Computed values

compound	space group	functional	result
Lu3BiMo2O12	#3	r2SCAN+U	D_calc 8.40 g/cm3; energy above the convex hull of competing phases 28 meV/atom
Si2Te	#63	r2SCAN+rVV10	D_calc 3.93 g/cm3; energy above the convex hull of competing phases 53 meV/atom; cohesive energy per atom 4.05 eV/atom; DOS at E_F 0.08 per eV per atom
Ge3NbN5	#164	r²SCAN	D_calc 5.70 g/cm3; energy above the convex hull of competing phases 92 meV/atom; cohesive energy per atom 5.01 eV/atom; DOS at E_F 0.16 per eV per atom
Rb2Mo3O9(TeO3)	#146	r²SCAN	D_calc 4.37 g/cm3; energy above the convex hull of competing phases 34 meV/atom; cohesive energy per atom 5.03 eV/atom
Ca2AgNi2V3O12	I41/acd	r2SCAN+U	D_calc 4.54 g/cm3; energy above the convex hull of competing phases -16 meV/atom
K3Mo2O7Br	#194	r2SCAN+rVV10	D_calc 3.29 g/cm3; energy above the convex hull of competing phases 98 meV/atom; cohesive energy per atom 4.91 eV/atom
Hf3RuOs2	Cmmm	r²SCAN	D_calc 16.59 g/cm3; energy above the convex hull of competing phases 0 meV/atom; cohesive energy per atom 7.77 eV/atom; DOS at E_F 0.14 per eV per atom
NaSb3Te2	P-3m1	r²SCAN	D_calc 5.73 g/cm3; energy above the convex hull of competing phases 80 meV/atom; cohesive energy per atom 2.49 eV/atom